Computed values

LiTb2CdPb2 (space group P3m1) by PBEsol, at 300 K with vibrations => atomic volume at 300 K with phonon contributions (PBEsol) 24.69 Å3/atom
CaICl (space group P3m1) by G0W0 with spin-orbit coupling => computed band gap E_g 6.13 eV
trigonal MgPt₂Al₂ (space group P-3m1, No. 164), wavelength: 633, thickness: 10 by GGA-PBEsol => b* (yellowness/blueness) -10, chroma C* 14, solar-weighted absorptance of a planar surface 40 %, visible light transmittance of a film 10 nm thick 40 %, width of the spectral range with hyperbolic behavior 0.00 eV, reflectance contrast between polarisations at 633 nm 1 points
3R-InSe by an optimally tuned hybrid (PBE-based, with a spin-orbit correction) => computed difference between the minimum direct gap and the fundamental gap with the optimally tuned hybrid functional 0.00 eV
Li4AlH3O2 (space group R-3m) by HSE => computed minimum direct energy gap 4.71 eV
tetragonal VH₂ (space group I4/mmm, No. 139) by r²SCAN => largest local moment 1.31 μ_B, magnetisation μ_0M 0.00 T, magnitude of the spin polarization at the Fermi level 0.0 %, energy gain of the FM state over the most stable alternative spin configuration -139 meV per magnetic atom
hexagonal RhB by r²SCAN => mass per unit volume 9.35 g/cm³, formation energy with respect to competing phases -64 meV per atom, cohesive energy 6.25 eV per atom, N(E_F) 0.13 per eV per atom
orthorhombic Ti₄NiH₅ (space group Imm2, No. 44) by GGA-PBEsol => formation energy from the elements -0.50 eV per atom
monoclinic Hg₃ZrSe₂Cl₆ (space group P2₁/c, No. 14) by a calculation of effective masses (r²SCAN on HSE06+D3's structure, without spin-orbit coupling) => smallest principal effective mass of holes 1.29 mₑ, hole effective mass in the heaviest direction 7.83 mₑ, energy separation to the next band at the valence band maximum 0.06 eV, minimum CB to CB+1 separation ΔE_min around the CBM 0.00 eV, minimum splitting between the top two valence bands near the VBM 0.00 eV, energy separation between the CBM and the opposite-spin conduction band edge 0.00 eV
trigonal LuCuS₂ (space group P3m1, No. 156) by r²SCAN, averaged at 300 K => average hole effective mass 0.72 mₑ
trigonal Tl₂In₂SeS₃ (space group P-3m1, No. 164) by r²SCAN+rVV10 => hole effective mass in the heaviest direction 2.09 mₑ, energy separation to the next band at the valence band maximum 0.59 eV, minimum CB to CB+1 separation ΔE_min around the CBM 0.00 eV, minimum splitting between the top two valence bands near the VBM 0.30 eV, electron DOS effective mass m*_DOS (limited) 0.86 mₑ
hexagonal BaCu₂ (space group P6/mmm, No. 191) by r²SCAN, for the best-conducting or the mean polarisation => lowest plasmon energy for the most conductive or the average polarisation 6.60 eV
rhombohedral GaSiTe (space group R-3m, No. 166) by r²SCAN+rVV10 => volume per atom 26.6 Å3/atom
triclinic HgTe₂O₅ (space group P-1, No. 2) by r²SCAN+rVV10 => volume per atom 16.0 Å3/atom
hexagonal Al₃BC₃ (space group P6₃/mmc, No. 194) by r²SCAN+rVV10 => m_e* 0.69 mₑ
orthorhombic Pt₄PbSb₃ (space group Imm2, No. 44) by r²SCAN => mass per unit volume 13.23 g/cm³, formation energy with respect to competing phases 2 meV per atom, cohesive energy 4.56 eV per atom, N(E_F) 0.39 per eV per atom